Computed values

We ran optB88-vdW on the (001) surface of ZrTi4N5 (Immm) (15.2 Å film) (remark: doubtful: it includes the strain energy of another functional's geometry) and found that its surface energy is 2.96 J/m².
When the (010) surface of Ti2CrN3 (Immm) (8.3 Å film) is calculated with r²SCAN, the surface energy is 1.28 J/m².
We ran DFT-LDA on In$_2$AlAs$_2$Sb(1 0 0) (Imm2) (4.3 Å thick film) and found that its surface energy is 0.56 J/m².
We ran r²SCAN on wurtzite ZnSe(11$\bar{2}$0) (P6$_3$mc) (8.1 Å thick film) and found that its surface energy is 0.37 J/m². Experiment gives ZnSe (F-43m) a surface energy of 0.6 J/m² ((110) face, fracture energy, fracture experiments).
We ran DFT-LDA on TiGeSi(0 1 0) (Imm2) (3.5 Å thick film) (remark: doubtful: it includes the strain energy of another functional's geometry) and found that its surface energy is 1.58 J/m².
When Zr$_4$TaC$_5$(1 1 0) (I4/mmm) (9.2 Å thick film) is calculated with SevenNet-l3i5 (machine-learned potential), the surface energy is 1.66 J/m².
We ran r²SCAN on β-Sn$_3$N$_4$(0001) (3.4 Å thick film) (remark: doubtful: it includes the strain energy of another functional's geometry) and found that its surface energy is 0.99 J/m².
We ran MACE-MPA-0 (machine-learned potential) on NbAs(1 0 0) (I4$_1$md) (8.6 Å thick film) and found that its surface energy is 2.07 J/m².
When the (110) surface of rock-salt NaBr (Fm-3m) (8.4 Å film) is calculated with r²SCAN (remark: doubtful: it includes the strain energy of another functional's geometry), the surface energy is 0.32 J/m². Measurements on NaBr (Fm-3m) find a surface energy of 0.178 J/m² ((001) face, extrapolated to 0 K, cleavage or contact angle).
When the (0001) surface of ilmenite CdSnO3 (R-3) (20.0 Å film) is calculated with PBE+D3 (remark: doubtful: it includes the strain energy of another functional's geometry), the surface energy is 0.88 J/m².
When orthorhombic SrH$_2$(0 0 1) (7.2 Å thick film) is calculated with SevenNet-l3i5 (machine-learned potential), the surface energy is 0.45 J/m².
When the (11-20) surface of B3P2Sb (P3m1) (6.8 Å film) is calculated with GGA-PBE, the surface energy is 1.18 J/m².
When the (010) surface of Al3BP4 (Cm) (3.7 Å film) is calculated with PBE+D3(BJ) (remark: doubtful: it includes the strain energy of another functional's geometry), the surface energy is 0.86 J/m².
When MgCdSe$_2$(11$\bar{2}$0) (R3m) (8.6 Å thick film) is calculated with GGA-PBE, the surface energy is 0.34 J/m².
When the (010) surface of Si2GeN4 (P21/m) (7.4 Å film) is calculated with SCAN (remark: doubtful: it includes the strain energy of another functional's geometry), the surface energy is 2.74 J/m².
We ran SevenNet-l3i5 (machine-learned potential) on Sr$_2$CoH$_6$(1 1 1) (Fm$\bar{3}$m) (17.2 Å thick film) and found that its surface energy is 0.35 J/m².